Simulation summary

Compound	Symmetry	System	Theory	Remark	top zone-centre optical mode [1/cm]
Hg2SSe	#156	on the lattice of Cd2SSe	PET-OMat-S (machine-learned potential)	without LO-TO splitting	237